DFT-HSE06 predicts that a substitutional Sc impurity at the Si site next to a substitutional Be impurity at the Si site (Sc_Si–Be_Si) in 4H-SiC (4H polytype, charge 0, spin 1/2, on the quasi-cubic site of Si and the quasi-cubic site of Si, about C1 symmetry, nucleus: Be with 4 C at 1.76 to 1.91 Å, part of the defect, 1.91 Å from the atom with the most spin) (remark: the sign means little, as η is near 1) has a ⁹Be nuclear quadrupolar coupling constant CQ of 1.50 MHz and a η_EFG of 0.97.
DFT-HSE06 predicts that a substitutional Ir impurity at the Ti site (Ir_Ti) in antiferrodistortive SrTiO3 (charge +2, spin 3/2, about C1 symmetry, nucleus: O with 1 Ir at 1.89 Å, 1 Ti at 2.13 Å and 2 Sr at 2.72 to 2.76 Å, 1.89 Å from the atom with the most spin) (remark: some of the distortion may be the host's own) has an integrated p spin density inside the atomic PAW sphere of 0.182 electrons.
LAK on r2SCAN geometries gives an H atom (neighbours Zn at 1.61 Å (which has 3 O), Ga at 1.84 Å (4 O); nearest O at 2.44 and 2.51 Å) at an O vacancy holding one H (charge -1; as H on metal; the missing O was bonded to 1 Ga and 3 Zn; nearest metals Ga at 1.6 Å, Zn at 1.8 Å, Zn at 2.1 Å, Zn at 2.7 Å and Ga at 3.2 Å) in gallium zinc oxide (amorphous, 1 Ga per 5 Zn) (remark: such values missed their lab check, which had only other elements; a learned potential made the glass; metals trap two of the electrons, and in HSE06 such forms are almost never as stable as charge +1) a ²H quadrupole coupling constant C_Q of 0.049 MHz and a quadrupolar asymmetry of 0.81.
rev-vdW-DF2 gives the band of the O-H stretch of hydrogen-bonded OH bonded to two Zn (one mode per cell) at the reacting site before the step O-H* + O-AlCl2* → (O)2AlCl* + HCl (earlier: AlCl3 monomer binds at O-H and loses Cl as HCl) on InGaZnO4 (amorphous, surface OH: 6.9 nm⁻²) (slab model with a cell area of 1.2 nm²) (remark: one small patch, and a learned potential made the glass; other bonds also changed, which the equation doesn't show) a mean length of the bonds involved in the stretch of 0.985 Å.
PBEsol on r2SCAN geometries predicts that the recoil ejection of Br from the surface of Br/Ge(100) at a coverage of 4.7 nm⁻² (substrate initially bare with p(2×2) buckled dimers) (bromine at the very top of the slab, attached through 1 Br–Ge bond, recoiling perpendicularly outward, 0 K, 1.28 nm² cell) (remark: the same calculation in r2SCAN missed its lab check on differences between elements' cohesive energies) has an energy required to fully detach neutral Br without re-optimisation of any atomic positions of 3.23 eV.
ωB97X-D3(BJ) gives the transition state of the gas-phase abstraction Rh(Me-amd)(CO)2 + Br → Rh(CH3NC(CH2)NCH3)(CO)2 + HBr (doublet path; Me-amd: N,N'-dimethylacetamidinate) an interatomic distance R(C-H) of the cleaving bond of 1.55 Å, a Mayer bond index of the breaking C···H bond of 0.29, an incipient Br–H bond distance of 1.53 Å and a Mayer bond order of the incipient Br···H bond of 0.73.
HSE06 on r2SCAN+rVV10 geometries gives a free-standing (001) film of 6 cation layers cut from tetragonal (P42/nmc) Hf0.5Zr0.5O2 (indexed on a 3.6 × 3.6 × 5.2 Å cell, Hf and Zr in alternate planes, with 4 H2O taken up on each face per 26 Å² cell) (remark: the same calculation in r2SCAN+rVV10 missed its lab check; it may have no barrier to the lower form; only metastable) a surface energy per unit area (mean of both faces, relative to the crystal and free H2O at 0 K) of -0.47 J/m².
PBEsol + non-self-consistent spin-orbit coupling on rescaled r2SCAN geometries gives a free-standing 1.91 nm thick (100) film of OsSi (space group Pm-3m) (conduction along [011] at 300 K, 13 layers of atoms, each face ending in silicon) (remark: not checked against measurements; functionals differ widely on its moments; run without spin, though it may be magnetic) a G_ball/W of 13.8 G₀/nm, a conductance per unit cross-section in the ballistic limit of 0.560 ×10¹⁵ S/m², a ratio of ballistic conductance per cross-sectional area to that of the bulk of 1.64 and a σ/σ_bulk (same constant τ) of 1.01.
r2SCAN with semicore states gives an O atom (bonded to 2 Ga and 1 Zn at 1.89 to 2.03 Å) in amorphous In-Ga-Zn oxide (In:Ga:Zn = 5:1:3) (defect-free, quenched sample 5) (remark: such values missed their lab check; a learned potential made the glass) a ¹⁷O quadrupole coupling constant (C_Q) of 3.38 MHz.
r2SCAN+rVV10 predicts that Ru_n (n = 6) on bare rutile-phase TiO2(110) (lowest-energy structure found, unreacted with the surface) (remark: this method missed its lab check; the intact adatom is only metastable; depends on the slab's thickness) has an Eb = [n E_adatom/slab − E_cluster/slab − (n − 1) E_slab]/n of 1.87 eV and an energy to remove one atom from the cluster as an isolated adatom of 2.87 eV.
r2SCAN molecular dynamics predicts that a recoiling Al atom in AlF3 (α-AlF3, 6 F neighbours, 176-atom supercell at 0 K, PKA direction ≈3° from [11-20], 38° from the closest bond direction, impact parameter 0.2 Å with the Al atom 4.8 Å ahead) (remark: not checked against measurements) has a displacement threshold energy Ed for creating a stable defect of any kind of 59.0 eV and an Ed (Frenkel defect, not necessarily of the primary knock-on atom) of 59.0 eV.
a mean-field microkinetic model on rev-vdW-DF2 (worse than guessing on published processes) predicts that thermal ABC-type ALD of CoSi2 (A = Co(CH2CHCH2)(CO)3, B = SiH4, C = H2) on Si-terminated CoSi2(111) (doses: 10 Pa for 2 s then 100 Pa for 10 s then 100 Pa for 10 s, with 5 s purges) (remark: this model missed its lab check; growth from the precursor alone may be false; the model has no sink for the precursor's carbon, so any that stays limits growth; unlimited, CVD-like growth from an endless supply of gas, with solid C favoured; the amount may depend on the film's assumed reach) has a net Co atom uptake per ALD cycle at 400 °C of 27 atoms/nm² and a net Si atom uptake per ALD cycle at 400 °C of 54 atoms/nm².